DFT results

rhombohedral ZnSiAsSb [R3m], neutral Znᵢ, periodic cell with 28 atoms / optB88-vdW / density of states within about 0.4 eV of the Fermi level 0.159 states/eV per atom
trigonal LiTi₃S₆ [P3̄m1], neutral Ti_Li, periodic cell with 40 atoms / PBE+D3(BJ) / density of states within about 0.4 eV of the Fermi level 0.466 states/eV per atom
cubic LaIn₃ [Pm3̄m], Sb_In, doped with 16.7% antimony / LDA / density of states within about 0.4 eV of the Fermi level 0.534 states/eV per atom
monoclinic Nb₃W₃C₅ [Cm], B_C (site 1 of 3), doped with 6.67% boron / r²SCAN / density of states within about 0.4 eV of the Fermi level 0.393 states/eV per atom
orthorhombic Sr₂ZnBi₂ [Ibam], La_Sr, doped with 25% lanthanum / PBE (remark: doubtful) / density of states within about 0.4 eV of the Fermi level 0.294 states/eV per atom
hexagonal Ge₃C [P6₃mc], neutral Cuᵢ, periodic cell with 32 atoms / r²SCAN / density of states within about 0.4 eV of the Fermi level 0.180 states/eV per atom
Nb2S2SeTe [P3m1] / PBE+D3(BJ) (remark: doubtful) / density of states within about 0.4 eV of the Fermi level 0.799 states/eV per atom
orthorhombic ReAl₆ [Cmcm], Sn_Al (site 2 of 3), 1/24 substitution / PBEsol / density of states within about 0.4 eV of the Fermi level 0.266 states/eV per atom
LuAu2In [Fm-3m], Al substituting for In, 25% Al / LDA / density of states within about 0.4 eV of the Fermi level 0.374 states/eV per atom
cubic CoNi₃Si₈ [Pm3̄m] / LDA (remark: doubtful) / density of states within about 0.4 eV of the Fermi level 0.160 states/eV per atom
monoclinic ordered Cs₀.₅Rb₀.₅Cd₄As₃ [P2/m] / PBEsol / density of states within about 0.4 eV of the Fermi level 0.084 states/eV per atom / energy of mixing from RbCd4As3 and CsCd4As3 in the R-3m structure 1.423 meV/atom
orthorhombic TaWN₂ [Pmm2], neutral Hᵢ, periodic cell with 24 atoms / r²SCAN / density of states within about 0.4 eV of the Fermi level 0.384 states/eV per atom